DFT results

According to r2SCAN with HSE06 band edges, an iridium-site vacancy in IrP2 [P2_1/c, #14] (growth conditions most conducive to defect formation) (remark: further charges may be stable) has a formation energy with Fermi level at valence band top (charge 0) of 4.86 eV, a formation energy with Fermi level at valence band top (charge -1) of 5.73 eV, a formation energy with Fermi level at valence band top (charge -2) of 7.22 eV and a formation energy with Fermi level at valence band top (charge -3) of 8.97 eV.
At the r2SCAN with HSE06 band edges level, the hydrogen interstitial in YVO4 [Cmcm, #63] shows a transition level above valence band (+1/0) of 3.60 eV and a transition level below conduction band (+1/0) of 1.27 eV.